Simulation summary

| Compound | Space group | Functional | Remark | Result |
|---|---|---|---|---|
| HfCrIr2 | P4/mmm | DFT-r2SCAN | - | average interband contribution to Im(ε) in the 800–2500 nm range 28 |
| Th2OsAg | P21/m | DFT-r2SCAN | - | average volume per atom 25 Å³/atom |
| Pd5Zn | Cmmm | DFT-r2SCAN | - | average volume per atom 15 Å³/atom |
| Ca5Ni2Sb | I4/mcm | DFT-r2SCAN | - | calculated band-gap energy (incl. SOC) 0.00 eV |
| TiRuRhPt | Pmmm | DFT-r2SCAN | metallic, and in good metals electrons carry most of the heat | bulk-to-shear modulus ratio 1.78; compressional wave velocity 5.96 km/s; S-wave velocity V_S 3.38 km/s; mean sound speed 3.76 km/s; θ_D 462 K; minimum lattice thermal conductivity κ_min 1.2 W/(m·K) |
| Zr5Ga | Cmmm | DFT-r2SCAN | - | Zr 4d orbital occupancy per atom 3.1; DOS-weighted average of E − E_F over occupied Zr 4d states -1.44 eV; Ga 4s orbital occupancy per atom 1.2; DOS-weighted average of E − E_F over occupied Ga 4s states -6.70 eV; Ga 4p orbital occupancy per atom 2.5; DOS-weighted average of E − E_F over occupied Ga 4p states -2.27 eV |
| Rb2Ce2Fe4O9 | Cmmm | DFT-HSE06 | - | calculated minimum vertical gap between the valence and conduction bands 1.32 eV |
| BaAg2Au2 | I4/mmm | DFT-r2SCAN | - | 11 component of the elastic stiffness tensor in Voigt notation 76.7 GPa; 12 component of the elastic stiffness tensor in Voigt notation 47.0 GPa; 13 component of the elastic stiffness tensor in Voigt notation 64.4 GPa; 33 component of the elastic stiffness tensor in Voigt notation 96.5 GPa; 44 component of the elastic stiffness tensor in Voigt notation 17.2 GPa; 66 component of the elastic stiffness tensor in Voigt notation 17.8 GPa |
| Y2ScGa6 | P6/mmm | DFT-r2SCAN | - | minimum Ga–Ga interatomic distance 2.38 Å; Sc–Ga nearest-neighbor distance 3.12 Å; Y–Ga nearest-neighbor distance 3.14 Å |
| USiSe | I4/mmm | DFT-r2SCAN | - | N(E_F) including spin-orbit coupling 0.67 per eV per atom |
| MgCo2Mn4O12 | C2 | r2SCAN+U+rVV10 | - | CBM effective mass 2.10 m_e |
| PdIrSe4 | P2/m | r2SCAN+rVV10 | - | elastic shear modulus 32.8 GPa; Young's modulus 85.3 GPa; Poisson ratio (ν) 0.30; mass density 8.56 g/cm^3; inverse volume compressibility 64.0 GPa; universal anisotropy factor A_U 1.7 |